trigonal Nb2W3Ta4 (space group P-3m1), in the unit cell of Nb2W3Mo4 by SevenNet-0 (machine-learned potential) → softest optical mode frequency at q = 0 (negative if unstable) 59.07 cm^-1
CaCdO2 (space group Pnma) by LDA (remark: doubtful: the cell is unstable against strain in DFT) → Voigt–Reuss–Hill shear modulus 54.00 GPa, aggregate Young's modulus Y (VRH) 142.5 GPa, polycrystalline Poisson's ratio ν (Hill average) 0.320, longitudinal wave speed cL in a polycrystal 5.861 km s⁻¹, transverse sound velocity vt of the polycrystalline aggregate 3.018 km s⁻¹, Debye temperature derived from elastic moduli 428.8 K